Calculations on Pt12Mn3Mo in P4/mmm with DFT (r2SCAN) yield a minimum manganese–platinum bond distance d_min of 2.73 Å, a minimum molybdenum–platinum bond distance d_min of 2.75 Å and a first-neighbor distance r(Pt–Pt) of 2.75 Å.
With DFT (r2SCAN), we obtain for Ag3PdSr3 in C2/m a minimum palladium–silver bond distance d_min of 2.70 Å, a first-neighbor distance r(Ag–Ag) of 2.72 Å, a minimum strontium–palladium bond distance d_min of 3.17 Å and a minimum strontium–silver bond distance d_min of 3.22 Å.
With r²SCAN+rVV10, we obtain for Cs4KCuSb2 in R-3m a minimum copper–antimony bond distance d_min of 2.48 Å, a minimum cesium–copper bond distance d_min of 3.74 Å, a minimum cesium–antimony bond distance d_min of 3.77 Å and a minimum cesium–potassium bond distance d_min of 3.93 Å.
Calculations on CuHf2S4 in Fd-3m with DFT (r2SCAN) yield a minimum copper–sulfur bond distance d_min of 2.27 Å and a minimum hafnium–sulfur bond distance d_min of 2.56 Å.
Calculations on HfP2 in I4/mcm with DFT (r2SCAN) yield a first-neighbor distance r(P–P) of 2.17 Å and a minimum hafnium–phosphorus bond distance d_min of 2.72 Å.
Calculations on GaIr2TiCa in I-4m2 with DFT (r2SCAN) yield a minimum iridium–gallium bond distance d_min of 2.54 Å, a minimum titanium–iridium bond distance d_min of 2.54 Å and a minimum calcium–iridium bond distance d_min of 3.16 Å.
Calculations on NbLaGe3 in P63/mmc with DFT (r2SCAN) yield a first-neighbor distance r(Ge–Ge) of 2.54 Å, a minimum niobium–germanium bond distance d_min of 2.66 Å and a minimum lanthanum–germanium bond distance d_min of 3.22 Å.
Calculations on Sn3Ni3Mg2 in P63/mcm with DFT (r2SCAN) yield a minimum nickel–tin bond distance d_min of 2.54 Å and a minimum magnesium–nickel bond distance d_min of 2.77 Å.
With DFT (r2SCAN), we obtain for PtNi6Co5 in Cmmm a first-neighbor distance r(Co–Co) of 2.34 Å, a first-neighbor distance r(Ni–Ni) of 2.44 Å, a minimum cobalt–nickel bond distance d_min of 2.47 Å and a minimum cobalt–platinum bond distance d_min of 2.54 Å.
Calculations on V2CoMg2O8 in Cmce with r²SCAN+U yield a minimum vanadium–oxygen bond distance d_min of 1.70 Å, a minimum magnesium–oxygen bond distance d_min of 2.02 Å and a minimum cobalt–oxygen bond distance d_min of 2.05 Å.
Calculations on La2MgZnS5 in Cmc21 with DFT (r2SCAN) yield a minimum zinc–sulfur bond distance d_min of 2.30 Å, a minimum magnesium–sulfur bond distance d_min of 2.52 Å and a minimum lanthanum–sulfur bond distance d_min of 2.90 Å.
Calculations on Ni2K2RbF7 in I4/mmm with r²SCAN+U yield a minimum nickel–fluorine bond distance d_min of 1.99 Å, a minimum potassium–fluorine bond distance d_min of 2.62 Å and a minimum rubidium–fluorine bond distance d_min of 2.86 Å.
With DFT (r2SCAN), we obtain for NpCsF8 in P4/nmm a minimum neptunium–fluorine bond distance d_min of 2.06 Å and a minimum cesium–fluorine bond distance d_min of 3.11 Å.
Calculations on ZrMgSc2 in P4/mmm with DFT (r2SCAN) yield a minimum scandium–zirconium bond distance d_min of 3.18 Å and a minimum scandium–magnesium bond distance d_min of 3.23 Å.
Calculations on ZnRa2P2 in Ibam with r²SCAN+rVV10 yield a minimum zinc–phosphorus bond distance d_min of 2.51 Å and a minimum radium–zinc bond distance d_min of 3.28 Å.
With r²SCAN+U, we obtain for Cu2CoTi3(PO4)6 in P1 a minimum phosphorus–oxygen bond distance d_min of 1.49 Å, a minimum titanium–oxygen bond distance d_min of 1.87 Å, a minimum cobalt–oxygen bond distance d_min of 1.97 Å and a minimum copper–oxygen bond distance d_min of 2.03 Å.
With r²SCAN+rVV10, we obtain for Al2GeCl8 in C2/m a minimum aluminum–chlorine bond distance d_min of 2.10 Å and a minimum germanium–chlorine bond distance d_min of 2.68 Å.
Calculations on GdO4N in Aem2 with r²SCAN+rVV10 yield a minimum nitrogen–oxygen bond distance d_min of 1.19 Å and a minimum gadolinium–oxygen bond distance d_min of 2.25 Å.
With DFT (r2SCAN), we obtain for Zn8Au5Cu in I-4 a minimum copper–zinc bond distance d_min of 2.48 Å and a minimum gold–zinc bond distance d_min of 2.58 Å.
Calculations on Sn3ZrF10 in Cmcm with DFT (r2SCAN) yield a minimum zirconium–fluorine bond distance d_min of 1.99 Å and a minimum tin–fluorine bond distance d_min of 2.23 Å.
Calculations on CeTlF6 in Fm-3m with DFT (r2SCAN) yield a minimum cerium–fluorine bond distance d_min of 2.19 Å and a minimum thallium–fluorine bond distance d_min of 2.32 Å.
With DFT (r2SCAN), we obtain for ZnMoNb6 in I4/mmm a minimum niobium–molybdenum bond distance d_min of 2.81 Å, a minimum niobium–zinc bond distance d_min of 2.81 Å and a first-neighbor distance r(Nb–Nb) of 2.83 Å.
Calculations on AgLi2IBr2 in Cmc21 with r²SCAN+rVV10 yield a minimum lithium–bromine bond distance d_min of 2.50 Å, a minimum silver–bromine bond distance d_min of 2.72 Å and a minimum lithium–iodine bond distance d_min of 2.75 Å.
With r²SCAN+rVV10, we obtain for PdCoTe4 in C2/m a minimum cobalt–tellurium bond distance d_min of 2.53 Å and a minimum palladium–tellurium bond distance d_min of 2.68 Å.
With r²SCAN+rVV10, we obtain for Na4Ca2TiAs4 in Cc a minimum titanium–arsenic bond distance d_min of 2.43 Å, a minimum sodium–arsenic bond distance d_min of 2.84 Å and a minimum calcium–arsenic bond distance d_min of 2.97 Å.
Calculations on Fe6Mo2P3 in Pmmn with DFT (r2SCAN) yield a minimum iron–phosphorus bond distance d_min of 2.17 Å and a minimum molybdenum–phosphorus bond distance d_min of 2.44 Å.
Calculations on Al2Fe3B2 in P2/m with DFT (r2SCAN) yield a first-neighbor distance r(B–B) of 1.78 Å, a minimum iron–boron bond distance d_min of 2.00 Å and a minimum aluminum–boron bond distance d_min of 2.26 Å.
With DFT (r2SCAN), we obtain for Au14CuMg in P4/mmm a first-neighbor distance r(Au–Au) of 2.85 Å, a minimum copper–gold bond distance d_min of 2.85 Å and a minimum magnesium–gold bond distance d_min of 2.86 Å.
With DFT (r2SCAN), we obtain for GaCe3 in Pm-3m a first-neighbor distance r(Ce–Ce) of 3.32 Å and a minimum cerium–gallium bond distance d_min of 3.32 Å.
Calculations on Sn2CrRbCl8 in P-1 with r²SCAN+U+rVV10 yield a minimum chromium–chlorine bond distance d_min of 2.35 Å, a minimum tin–chlorine bond distance d_min of 2.56 Å and a minimum rubidium–chlorine bond distance d_min of 3.27 Å.
With DFT (r2SCAN), we obtain for CoAl3 in Pnma a minimum cobalt–aluminum bond distance d_min of 2.42 Å.
With DFT (r2SCAN), we obtain for SnAu4Ba in Cmcm a minimum gold–tin bond distance d_min of 2.69 Å and a minimum barium–gold bond distance d_min of 3.47 Å.